bare (111)-oriented rhodium surface, intact adsorbed Si(OEt)4, coverage 1.01 per nm² | r²SCAN on r²SCAN+rVV10 geometries | work function of the adsorbate-covered surface 2.99 eV
hydroxylated (101) surface of α-cristobalite SiO<sub>2</sub>, 4.9 OH nm⁻², all single silanols, reaction O-Hf(C5H5)(NMe2)2* + H2S → O-Hf(C5H5)(NMe2)(SH)* + HNMe2 (co-reactant's ligand exchange; following O-H* + HfCp(NMe2)3 → O-Hf(C5H5)(NMe2)2* + HNMe2; the grafted Hf is bonded to one O of the surface), 1.63 nm² cell | ωB97M-V//r²SCAN+rVV10 (remark: not checked against measurements) | adsorption energy before reaction (negative if bound) -0.41 eV | energy of reaction between isolated reactants and isolated products -0.20 eV | energy change from the separated reactants to the separated products, at the energetically preferred site found -0.40 eV | product-complex energy relative to the separated reactants (products adsorbed, not yet desorbed) -0.77 eV | ΔE<sub>des</sub> of the gaseous product 0.57 eV
Pt(MeCp)(CH3)3 adsorbed on Si-terminated PtSi(011) (axes b < a < c) | detailed balance with unit sticking on rev-vdW-DF2 (remark: this method missed its lab check on binding energies) | desorption rate constant at 200 °C, log10(k/s⁻¹) 8.1 | desorption rate constant at 300 °C, log10(k/s⁻¹) 9.8 | desorption rate constant at 400 °C, log10(k/s⁻¹) 11.0
dissociative electron attachment to gas-phase IrO(OH)<sub>2</sub> forming OH⁻ and IrO(OH) | PBE0-D3(BJ)//ωB97X-D3(BJ) (remark: not checked against measurements) | thermodynamic threshold (T = 0 K) 1.51 eV
cleavage of hydrogen from surface-bound SiHCl, with SiCl and H both staying adsorbed, on C54-TiSi<sub>2</sub>(111) terminated by silicon | r²SCAN+rVV10//rev-vdW-DF2 (remark: not checked against measurements) | energy of reaction with all species adsorbed separately 0.12 eV
antiparallel bilayer of MgCl2 on H-MoTe2 in AbA CbA stacking, sites lettered from the bottom, anions in capitals, strained to a common lattice | optB86b-vdW (remark: not checked against measurements) | calculated bandgap energy 1.07 eV
Si–O bond cleavage by H<sub>3</sub>PO<sub>4</sub> in the low-k organosilicate cluster model Si(CH<sub>3</sub>)(OH)<sub>2</sub>-OH in aqueous solution, 3 further explicit waters, etchant at 1 mol/L, associative path | ωB97M-V/SMD//B3LYP-D4 (remark: this method missed its lab check) | Gibbs free energy of the reactant complex relative to the separated reactants at 25 °C 15.0 kJ/mol | ΔG at 25 °C from the separated reactants to the first transition state (Si–O bond formation with hydrogen transfer) 75.0 kJ/mol | Gibbs free energy of the first intermediate (adduct) relative to the separated reactants at 25 °C 47.5 kJ/mol | relative free energy at 25 °C of the adduct formed as the second intermediate, with the sum of the isolated reactants set to zero 58.6 kJ/mol | product-complex free energy at 25 °C, referenced to the free reactants 6.7 kJ/mol
undoped tetragonal ZrO<sub>2</sub> (P42/nmc) with charge-uncompensated vacancies on 1.56% of O sites, stress-free, Zr32O63 cell | r²SCAN+rVV10 (remark: not checked against measurements) | Hill bulk modulus, B<sub>H</sub> 195 GPa | polycrystalline shear modulus in the Hill approximation 77 GPa
Mo(CO)6 adsorbed on amorphous Si3N4 (NH2: 4.3 nm⁻², NH: 4.3 nm⁻²), coverage 0.86 per nm², reacted: MoC6H2NO6 (with NH2 from the surface, on Si) | HSE06-D3//r²SCAN+rVV10 (remark: not checked against measurements; one small patch, and a learned potential made the glass; the surface is metastable, as it has a lower form; other products may be lower) | reactive adsorption energy relative to the gas-phase molecule (negative = exothermic) -0.72 eV
dimethylaluminum chloride, Me2AlCl, on Si(110) with a single H atop each top-layer Si, coverage 0.80 per nm², intact | rev-vdW-DF2//r²SCAN+rVV10 (remark: not checked against measurements) | ΔE<sub>ads</sub> relative to ½ [Al(CH3)2Cl]2(g) 0.16 eV
[Cu(CN)(H<sub>2</sub>O)<sub>4</sub>]⁺(aq), square pyramidal, doublet, ligand bound by 1 C; ligand, in any protonation state: cyanide | ωB97M-V/SMD//B3LYP-D4 with no outer waters | net atomic charge of copper from intrinsic atomic orbitals 1.38 e | IAO fragment charge of the CN ligand -0.73 e | average intrinsic atomic orbital (IAO) charge per coordinated water molecule 0.09 e | q<sub>IAO</sub>(most positive H) 0.442 e | Cu spin population 0.74
a-InZnO (In:Zn = 5:1), O atom (bonded to 3 In; 3.06 Å from the defect) at an O vacancy (charge +2; the missing O was bonded to 1 In and 2 Zn; nearest metals In at 2.4 Å, Zn at 2.4 Å, Zn at 2.7 Å, In at 3.6 Å and In at 3.7 Å) | r²SCAN (remark: such values missed their lab check; a learned potential made the glass) | NQCC C_Q for ¹⁷O 5.56 MHz | EFG asymmetry parameter η 0.50
D019 Al3Y(0001) with one adsorbed H atom per cell, 137 Å² surface cell | LAK + Boltzmann transport (remark: the same calculation in r2SCAN missed its lab check on pure metals) | drift-momentum loss fraction 1 − p on electron scattering (specular = 0) 0.479 | (ρ<sub>film</sub> − ρ<sub>0</sub>)·t/2 for a thick film with two identical surfaces 27.44 μΩ cm nm | diffuse-scattering cross-section of a single defect 21.7 Å² | added resistivity × thickness versus the clean surface, scaled to one defect per nm² 12.45 μΩ cm nm
gas-phase dissociative ionization e⁻ + SnCl2(OiPr) → SnCl2⁺ + OiPr + 2 e⁻ | ωB97M-V//ωB97X-D3(BJ) (remark: not checked against measurements) | thermodynamic threshold (T = 0 K) 11.32 eV
copper dialuminide (CuAl<sub>2</sub>) [#140], germanium incorporated on the copper sublattice (GeCu) | r²SCAN | relaxation volume in a 192-site supercell 8.7 Å³ | distance from the point-defect atom to the closest copper atom 2.39 Å
the aqueous conversion of [NbO(C2H6O7P2)(OH)(H2O)2] (distorted octahedral, singlet, ligand bound by 2 phosphoryl O, protonated at alcohol O and phosphoryl O ×2) to [NbO(C2H6O7P2)(OH)(H2O)] (octahedral, singlet, ligand bound by 1 alcohol OH and 2 phosphoryl O, protonated at coordinated alcohol O and phosphoryl O ×2), balanced by liquid water; ligand, in any protonation state: 1-hydroxyethane-1,1-diphosphonate | ωB97M-V/SMD//B3LYP-D4 with no outer waters (remark: not checked against measurements) | standard Gibbs free energy change at 25 °C 9.5 kJ/mol